| Compound | Symmetry | Case | Method | Remark | Result |
|---|---|---|---|---|---|
| a single S adatom on monolayer WSe2 | - | - | HSE06//r2SCAN+rVV10 | the same calculation in r2SCAN+rVV10 missed its lab check on barriers; assumes that the spin changes freely along the path | activation energy for adatom hopping along the easiest direction 1.201 eV |
| a-InGaZnO₄ cooled at a rate of 3 × 10¹² K/s | - | O atom (bonded to 2 Ga and 1 Zn; 3.18 Å from the defect) at an O vacancy with one H 4.4 Å away (charge +1; as H on metal; the missing O was bonded to 2 Ga and 1 Zn; the metals nearest to the vacant site are Ga at 1.8 Å, Ga at 2.0 Å, Zn at 2.7 Å, Zn at 2.9 Å and Zn at 3.2 Å) | r2SCAN | such values missed their lab check; a learned potential made the glass | ¹⁷O C_Q 4.58 MHz; EFG asymmetry parameter η 0.60 |
| surface-fluorinated (1̄11)-oriented monoclinic HfO₂ (fluorine areal density 18.3 nm⁻²) | - | B atom (bonded to 3 F, and to F of the surface) of intact adsorbed BF3, coverage = 0.76/nm2 | PBEsol ΔSCF on r2SCAN+rVV10 geometries | not checked against measurements; the surface is metastable, as it has a lower form; a bond of the surface opens | XPS chemical shift of B 1s vs. B bonded to 3 F in BF₃(g) -1.43 eV |
| NbSi₂ | P6₂22 | vacancy-mediated Ga diffusion, occupying the Si lattice site, associated with a missing Si atom | optB86b-vdW on r2SCAN geometries | not checked against measurements | solute–vacancy binding energy (positive = attractive) 0.03 eV |